{"formula": "interface of Si₀.₅Ge₀.₅ with Si₀.₇₅Ge₀.₂₅ grown on Si₀.₇₅Ge₀.₂₅(001)", "xc": "HSE06 with spin–orbit coupling", "CBM of Si₀.₇₅Ge₀.₂₅ relative to Si₀.₅Ge₀.₅ [eV]": -0.136, "VBM of Si₀.₅Ge₀.₅ relative to Si₀.₇₅Ge₀.₂₅ [eV]": 0.254, "theoretical bandgap of Si₀.₅Ge₀.₅ [eV]": 0.902, "theoretical bandgap of Si₀.₇₅Ge₀.₂₅ [eV]": 1.02}